Calculated properties

With PET-MAD, in a cluster expansion on structures that the potential relaxed and DFT didn't, we obtain for the Ba-Pd-Au compound Ba2PdAu in Fm-3m (pair: Au Pd) a disordering temperature from a cluster expansion fitted to a machine-learning potential of 120 K, a temperature at which the structure becomes fully disordered in a cluster expansion trained on machine-learning potential energies of 120 K, an anti-site defect concentration at T = 1000 K (MLIP-trained CE) of 50 % and an energy of ordering from the cluster expansion of a machine-learned force field of 3 meV per atom.